DFT results

Crystal  System  Theory  Remark  Mean energy of the third-lowest majority-spin Ti d level in the conduction band (above the valence band edge) [eV]  Bottom of the third-lowest majority-spin Ti d level in the conduction band (above the valence band edge) [eV]  Top of the third-lowest majority-spin Ti d level in the conduction band (above the valence band edge) [eV]  Filling of the third-lowest majority-spin Ti d level in the conduction band [%]  Share on Ti of the third-lowest majority-spin Ti d level in the conduction band [%]
heavily doped InGaZnO₄ (R3m) in which 3.1×10²¹ titanium atoms per cm³ replace 25% of the zinc atoms  crystal with Ga and Zn in separate layers, periodic array of neutral dopants, at the undoped r2SCAN lattice, site symmetry m, no spin-orbit coupling  r2SCAN meta-GGA  not checked against measurements; another form is close in energy, and other methods may prefer it; the valence band edge is ill-defined  5.18  4.70  6.32  0.0  60